Calculated properties

PET-OMat-S (machine-learned potential) predicts that AuScO2 in P6_3/mmc, no. 194 ((0001) plane strained biaxially by +3%, remaining dimensions unchanged) has a total energy per atom referenced to zero strain of 18.96 meV atom⁻¹ and a mean in-plane stress σ∥ (positive = tensile) of 6.762 GPa.